Calculated properties

Y-Mn-Cd compound Y10MnCd3 (P63/mmc, No. 194) by DFT-PBE → largest local magnetic moment (spin contribution) 1.200 μ_B
half-Heusler VNiSb by DFT-PBE → largest local magnetic moment (spin contribution) 1.735 μ_B
nickel thallium iron oxide (NiTlFeO4) (Pnma, No. 62) by PBE+U → largest local magnetic moment (spin contribution) 4.300 μ_B
Be-La-Mn compound BeLaMn12 (Fm-3c, No. 226) by DFT-PBE → largest local magnetic moment (spin contribution) 0.000 μ_B
hafnium manganese oxide (Hf9MnO20) (C2/m, No. 12) by DFT-r2SCAN → largest local magnetic moment (spin contribution) 2.950 μ_B
hafnium niobium vanadium oxide (Hf2NbVO8) (Cmm2, No. 35) by DFT-PBEsol → largest local magnetic moment (spin contribution) 1.675 μ_B
vanadium niobium molybdenum oxide (VNbMo2O10) (P4mm, No. 99) by DFT-PBE → largest local magnetic moment (spin contribution) 0.545 μ_B
potassium sodium manganese fluoride (K3NaMn2F8) (P-3m1, No. 164) by DFT-r2SCAN → largest local magnetic moment (spin contribution) 4.530 μ_B
CuFeC2O6 (R-3, No. 148), -2.25% biaxial strain in the (0001) plane, other dimensions held by DFT-PBE → largest local magnetic moment (spin contribution) 3.792 μ_B, E_strained − E_unstrained 11.35 meV atom⁻¹, average of the two in-plane principal stresses (tension taken as positive) -7.676 GPa
lithium calcium manganese nitride (Li3CaMnN3) (R-3, No. 148) by DFT-PBEsol → largest local magnetic moment (spin contribution) 1.513 μ_B
calcium chromium vanadium oxide (Ca2CrV2O9) (P21, No. 4) by DFT-r2SCAN → largest local magnetic moment (spin contribution) 1.030 μ_B
chromium bromide (CrBr2) (P-1, No. 2) by vdW-DF-cx+U → largest local magnetic moment (spin contribution) 3.750 μ_B